[PBEsol] L10 NiFe (P4/mmm, tetragonal), (1 1 0) face, film 5.2 angstroms in thickness: net spin moment = 1.74 μB per atom
[LDA] rhombohedral lead titanium telluride PbTiTe3 (R3m, rhombohedral), two-dimensional crystal, 2-layer-thick film: D(E) averaged from about 0.2 eV below to about 0.2 eV above EF = 0.586 states/eV per atom
[MACE-MPA-0+D3(BJ) (machine-learned potential)] tetragonal ordered Mg0.2Zn0.8O (I4/mmm, tetragonal): average volume per atom = 9.9 Å³/atom
[LDA] hexagonal Zr5SiSb3 (P6_3/mcm, hexagonal), Sn_Sb, 16.7% Sn doping: a = 8.512 angstrom, lattice constant c = 5.750 angstrom, mean dopant–neighbour distance over the 13 closest atoms = 3.156 angstrom, lattice volume change on a per-atom basis = 0.135 %
[MS2] tetragonal potassium lanthanum titanium oxide KLaTi2O6 (I-42m, tetragonal): enthalpy of formation = -3.22 eV per atom
[LDA] orthorhombic Cr3AlO4Cl4 (Amm2, orthorhombic), two-dimensional crystal, 2-layer-thick film: net spin moment = 0.75 μB per atom
[LDA] HfSn2S5Se, two-dimensional crystal: electron affinity (EA) = 5.83 eV
[rev-vdW-DF2] ε-FeSi (P2_13, cubic), (0 0 1) face, film 8.9 angstroms in thickness (remark: doubtful: it includes the strain energy of another functional's geometry): surface energy per unit area = 2.71 J m⁻²